First-principles data

stibnite Sb2S3 in Pnma, (101) surface, ending in S over S by r²SCAN+rVV10 → occupied surface-state level above the bulk VBM 0.13 eV, mean in-plane tensile surface stress 0.2 N/m